fluorinated m-ZrO2(-111) with F density 18.0 nm⁻², etch step *ZrF4 + HCl(g) → *ZrF4-Cl + H (on 1 O), where Cl is shared with Zr (HCl splitting its H-Cl bond), initial Zr coordination: O at 1.97, O at 1.99, O at 2.24, F at 2.02, F at 2.07, F at 2.16, F at 2.36 Å, lateral cell area 1.33 nm²
functional: r2SCAN+rVV10
remark: not checked against measurements; a lower path may exist; the product is barely a minimum; the saddle may be that of another motion; the surface is metastable, as it has a lower form
activation energy of the reverse reaction: 0.01 eV

a Ge dangling bond (backed by two Ge and one O) near the interface of SiO2 on Ge(001), 0.6 Å into the Ge from interface 1, total charge 0, reaction: Ge• + HCl → Ge-Cl + H
functional: r²SCAN
remark: one path at one site in one model; a route with other bond changes is lower; the released atom ends up bonded, not free; an end point may not be fully relaxed; may include a change elsewhere in the stack; more than one step, with one saddle converged; not checked against measurements
activation energy of the reverse reaction: 0.67 eV

uncovered Ru(0001) surface, reaction TiCl4 → TiCl3* + Cl* (dissociative adsorption), 1.01 nm² surface cell
functional: RPBE//r2SCAN+rVV10
remark: r2SCAN+rVV10 missed its lab check on barriers; a higher saddle may lie on the way; other bonds change too; the saddle covers only a later part of the step; the saddle covers only part of the step
reverse reaction barrier: 0.22 eV

(0001)-oriented beta-Si3N4 with surface concentrations of 6.0 NH2/nm2 and 6.0 NH/nm2, reaction N-SiH3* + N2H4 → N-SiH2(NHNH2)* + H2 (co-reactant's ligand exchange; following N-H* + SiH3(NiPr2) → N-SiH3* + HNiPr2; the grafted Si is bonded to one NH of the surface), 1.50 nm² supercell
functional: r2SCAN+rVV10
remark: this method missed its lab check on barriers; a higher saddle may lie on the way; the saddle covers only a later part of the step; the saddle covers only part of the step
ΔE‡_rev (adsorbed products → TS): 1.36 eV

amorphous HfO2 with an OH coverage of 6.7 nm⁻², etch step *Hf + *OH + HCl(g) → *Hf-Cl + H2O(g) (HCl turning OH into H2O), 1.19 nm² surface cell
functional: RPBE//r2SCAN+rVV10
remark: not checked against measurements; a barrierless path may exist; a higher saddle may lie on the way; a lower path may exist; one patch of a glass that a learned potential made; the saddle covers only a later part of the step; the saddle covers only part of the step
barrier for the reverse step, starting from the adsorbed products: 0.03 eV

Cl-covered RuAl(110) (4.0 Cl/nm² on the terrace), etch step *RuCl + *Cl → RuCl2(g) (the Ru is an adatom, and takes Cl from the terrace), 1.00 nm² surface cell
functional: rev-vdW-DF2//r2SCAN+rVV10
remark: not checked against measurements; its electronic state is in doubt; r2SCAN+rVV10's magnetism here may be an artefact; the product is barely a minimum
barrier for the reverse step, starting from the adsorbed products: 0.08 eV

•Si≡Si3 defect near the Al2O3/Si(001) interface, 0.9 Å into the Si from interface 1, the upper (001) face of Si against Al2O3, total charge -1, reaction: Si-H + H in a bond of the channel → bare Si + H2
functional: HSE06
remark: one path at one site in one model; the atom ends bonded to another, not bare; the bonds that change differ from those named; the products have a lower arrangement; this method missed its lab check
activation energy of the reverse reaction: 1.12 eV
reaction energy (negative = exothermic): 0.94 eV

N3≡Ga• dangling bond near the SiO2/GaN polar-face interfaces, 0.7 Å into the GaN from interface 1, the Ga face, (0001), of GaN against SiO2, total charge 0, reaction: among the atoms of Ga• + HF, a step that breaks N-Ga, Ga-F and O-H and forms Ga-H, Ga-F and Ga-O
functional: HISS
remark: one path at one site in one model; a more direct path may be much lower; the climb out of an intermediate well exceeds this barrier; more than one step, with one saddle converged; not checked against measurements
activation energy of the reverse reaction: 0.73 eV

uncovered Ta(110) surface, reaction SiCl4 → SiCl3* + Cl* (dissociative adsorption), 1.23 nm² surface cell
functional: RPBE//r2SCAN+rVV10
remark: r2SCAN+rVV10 missed its lab check on barriers; other bonds change too
reverse reaction barrier: 5.59 eV

bare GaP(110), etch step *GaCl2 + Cl2(g) → *GaCl2-Cl + Cl (on 1 P), where Cl is shared with Ga (Cl2 splitting its Cl-Cl bond; once the site has reacted with 2 Cl2), 1.25 nm² cell
functional: HSE06-D3(BJ)//r2SCAN+rVV10
remark: not checked against measurements; a barrierless path may exist; a higher saddle may lie on the way; a lower path may exist; the molecule first splits at other atoms; the saddle covers only a later part of the step; the saddle covers only part of the step
activation energy of the reverse reaction: 0.01 eV

α-cristobalite SiO2(101) with a single-silanol surface concentration of 4.9 × 10¹⁴ cm⁻², reaction O-Zr(NEtMe)3* + N2H4 → O-Zr(NEtMe)2(NHNH2)* + HNEtMe (co-reactant's ligand exchange; following O-H* + Zr(NEtMe)4 → O-Zr(NEtMe)3* + HNEtMe; the grafted Zr is bonded to one O and one OH of the surface), 1.63 nm² supercell
functional: RPBE//r2SCAN+rVV10
remark: r2SCAN+rVV10 missed its lab check on barriers; a barrierless path may exist; a higher saddle may lie on the way; a lower path may exist; other bonds change too
ΔE‡_rev (adsorbed products → TS): 1.06 eV

clean InAs(111)B-(2×2) surface, reaction Ga(CH3)3(g) → Ga(CH3)2* + CH3* (dissociative adsorption) at two atoms of one trimer (bare As and bare As), 1.92 nm² surface cell
functional: rev-vdW-DF2//r2SCAN+rVV10
remark: r2SCAN+rVV10 missed its lab check on barriers; other bonds change too
reverse reaction barrier: 0.59 eV

otherwise clean Si(001) 2×1 surface with one C atom in the nearest equivalent outermost-layer site not bonded to the site, reaction SiH2Cl* → SiH2* + Cl* (decomposition of an adsorbed fragment; the group's Cl moves to a surface Si atom that is three or more bonds from its site, and its Si atom bonds to a surface Si atom that is two bonds from its site) at the two atoms of one dimer (Si-SiH2Cl and Si-Cl), 2.36 nm² surface cell
functional: rev-vdW-DF2//r2SCAN+rVV10
remark: r2SCAN+rVV10 missed its lab check on barriers; a state with two lone dangling bonds may have a lower, spin-polarized form; the reference surface relaxed to a lower form
reverse reaction barrier: 0.78 eV

bare GaN(10-10) surface, reaction MoO2Cl2 → MoO2Cl* + Cl* (dissociative adsorption), 0.99 nm² surface cell
functional: RPBE//r2SCAN+rVV10
remark: r2SCAN+rVV10 missed its lab check on barriers; a higher saddle may lie on the way; the saddle covers only a later part of the step; the saddle covers only part of the step; the saddle may be that of another motion
reverse reaction barrier: 0.32 eV

(100) surface of Si0.5Ge0.5 in the 2×1 reconstruction with one Cl at each end of every dimer, etch step (*Si)SiCl3 + HCl(g) → *SiH + SiCl4(g) (HCl breaking the last Si-Si back bond; once the site has reacted with 2 HCl), starting coordination of the Si site: 3 Cl at 2.04, 2.04, 2.04 Å + 1 Si at 2.38 Å, scissile bond 2.38 Å, A_cell = 1.22 nm²
functional: rev-vdW-DF2//r2SCAN+rVV10
remark: r2SCAN+rVV10 missed its lab check on barriers; a higher saddle may lie on the way; a lower path may exist; includes the strain of a crowded layer; may include the relief of strain in an etched pit; one random arrangement of the alloy
ΔE‡_rev (adsorbed products → TS): 3.01 eV

a Si dangling bond (backed by two O and one Si) near the interface of SiO2 on Si(110), 1.4 Å into the amorphous SiO2 from interface 1, total charge 0, reaction: Si• + NH3 → Si-NH2 + H
functional: r²SCAN
remark: one path at one site in one model; the bonds that change differ from those named; the released atom ends up bonded, not free; only one step of a longer route, starting from an intermediate; not checked against measurements
activation energy of the reverse reaction: 0.56 eV

an O vacancy near the interface of orthorhombic HfO2(100) on amorphous SiO2, 5.8 Å into the orthorhombic HfO2 from interface 1, total charge 0, reaction: among the atoms of the O vacancy + H2, a step that breaks Hf-H and forms Hf-H and Hf-H
functional: r2SCAN+rVV10
remark: one path at one site in one model; a more direct path may be much lower; a doubtful saddle; no saddle lies above both ends; not checked against measurements
activation energy of the reverse reaction: 0.88 eV

GaP(110) surface without adsorbates, reaction Zn (adatom) + Ga (top layer) → Zn (top layer) + Ga (adatom) (an adatom's exchange into the top layer), 1.25 nm² surface cell
functional: r2SCAN+rVV10
remark: not checked against measurements
reverse reaction barrier: 1.42 eV

beta-Ga2O3(010) bearing 5.8 terminal OH/nm² and 5.8 bridging OH/nm², etch step *Ga + *OH + HF(g) + H2O(g) → *Ga-F + H2O(g) + H2O(g) (HF turning OH into H2O, with H2O as the proton's relay), 1.37 nm² surface cell
functional: RPBE//r2SCAN+rVV10
remark: not checked against measurements; a barrierless path may exist; a higher saddle may lie on the way; the saddle covers only a later part of the step; the saddle covers only part of the step
ΔE‡_rev (adsorbed products → TS): 0.14 eV

C dangling bond back-bonded to three Si atoms near the interface of SiO2 on the polar (0001) and (000-1) faces of 4H-SiC, 0.8 Å into the 4H-SiC from interface 2, the C face, (000-1), of 4H-SiC against SiO2, total charge 0, reaction: C• + H2S → C-SH + H
functional: RPBE
remark: one path at one site in one model; the bonds that change differ from those named; the end is hardly a minimum; not checked against measurements
activation energy of the reverse reaction: 0.00 eV
reaction energy (negative = exothermic): 2.28 eV

uncovered Al(111) surface, reaction CoCp2 → Co(C5H5)* + C5H5* (dissociative adsorption), 1.10 nm² surface cell
functional: r2SCAN+rVV10
remark: this method missed its lab check on barriers; a higher saddle may lie on the way; the saddle covers only a later part of the step; the saddle covers only part of the step
reverse reaction barrier: 1.52 eV

a Si dangling bond (backed by one Ge, one O and one Si) near the interface of SiO2 on Si0.5Ge0.5(001) strained to Si, 0.7 Å into the Si0.5Ge0.5 from interface 2, total charge 0, reaction: Si• + H2O → Si-OH + H
functional: HSE06
remark: one path at one site in one model; the bonds that change differ from those named; the released atom ends up bonded, not free; only one step of a longer route, starting from an intermediate; not checked against measurements
activation energy of the reverse reaction: 0.77 eV

a regular Si-O bond near the interface of amorphous SiO2 on β-Ga2O3(-201), 1.7 Å into the amorphous SiO2 from interface 1, total charge 0, reaction: Si-O + HF → Si-F + H-O
functional: HISS
remark: one path at one site in one model; the bonds that change differ from those named; an end point may not be fully relaxed; the top is that of the reactants' approach, before the bond breaks; not checked against measurements
activation energy of the reverse reaction: 2.00 eV

near-interface oxygen vacancy in a-La2O3/a-HfO2, 0.5 Å into the amorphous La2O3 from interface 1, total charge 0, reaction: the O vacancy + H2 → 2 H on its cations
functional: r²SCAN
remark: one path at one site in one model; the H2 is bound to the site; a doubtful saddle; no saddle lies above both ends; not checked against measurements
activation energy of the reverse reaction: 2.39 eV

bare MgO(100) surface, ligand transfer O* + PCl3 → O-PCl2* + Cl*, which hands Cl to a top Mg atom (originally bonded to 5 O), 1.41 nm² surface cell
functional: r2SCAN+rVV10
remark: not checked against measurements; a higher saddle may lie on the way; the saddle covers only a later part of the step; the saddle covers only part of the step; the saddle may be that of another motion
Ea,rev: 0.06 eV

regular Hf-O bond near the interface of amorphous HfO2 on monolayer WS2, 2.2 Å into the amorphous HfO2 from interface 1, total charge 0, reaction: Hf-O + HF → Hf-F + H-O
functional: HISS
remark: one path at one site in one model; a doubtful saddle; no saddle lies above both ends; not checked against measurements
activation energy of the reverse reaction: 1.41 eV

V_O defect in the interface region of HfO2 on Si(001), 6.5 Å into the amorphous HfO2 from interface 1, the upper (001) face of Si against HfO2, total charge +2, reaction: H in the O vacancy + H on a nearby anion → the vacancy + H2
functional: HSE06
remark: one path at one site in one model; the end was held apart, and is no minimum; the H2 is bound to the site; a doubtful saddle; no saddle lies above both ends; not checked against measurements
activation energy of the reverse reaction: 0.00 eV

trivalent Si center back-bonded to two Si atoms and one O atom near the Si(001)/HfSiO4 interface, 0.7 Å into the Si from interface 1, the upper (001) face of Si against HfSiO4, total charge 0, reaction: Si-H + H′2 → Si-H′ + HH′
functional: r2SCAN+rVV10
remark: one path at one site in one model; the products have a lower arrangement; the same calculation in HSE06 missed its lab check
activation energy of the reverse reaction: 1.98 eV
reaction energy (negative = exothermic): 0.17 eV

bare diamond(100), with symmetric dimers (2×1), etch step NF3(g) → F (on 1 C) + NF2 (near the surface, with no covalent bond to it) (NF3 breaking its N-F bond), 1.01 nm² cell
functional: rev-vdW-DF2//r2SCAN+rVV10
remark: not checked against measurements; a structure isn't fully relaxed; its electronic state is in doubt; r2SCAN+rVV10's magnetism here may be an artefact
activation energy of the reverse reaction: 1.73 eV

bare cobalt (0001) facet, etch step CH3Cl(g) → CH3 (on 3 Co) + Cl (on 3 Co) (CH3Cl breaking its C-Cl bond), 0.84 nm² surface cell
functional: rev-vdW-DF2//r2SCAN+rVV10
remark: not checked against measurements; a higher saddle may lie on the way; the saddle covers only a later part of the step; the saddle covers only part of the step; the saddle may be that of another motion
Ea,rev: 0.27 eV

bare W(110), reaction Co(C5H5)(CO)* → Co(C5H5)* + CO* (further dissociation; following CoCp(CO)2 → Co(C5H5)(CO)* + CO*; the grafted Co is bonded to four W of the surface), 1.13 nm² cell
functional: RPBE//r2SCAN+rVV10
remark: not checked against measurements
reverse reaction barrier: 0.00 eV

a regular Al-O bond near the interface of Al2O3 on Ge(001), 0.9 Å into the amorphous Al2O3 from interface 1, the upper (001) face of Ge against Al2O3, total charge 0, reaction: Al-O + H2O → Al-OH + H-O
functional: HSE06
remark: one path at one site in one model; an end point may not be fully relaxed; the end is hardly a minimum; the climb out of an intermediate well exceeds this barrier; more than one step, with one saddle converged; not checked against measurements
activation energy of the reverse reaction: 0.00 eV